Computed values

Formula	Space group	Case	Functional	Tensile surface stress averaged over directions [N/m]
MnLaSbO (1 1 0) surface	P4/nmm	top layer a half-occupied layer of MnO, then LaSb	r²SCAN	0.4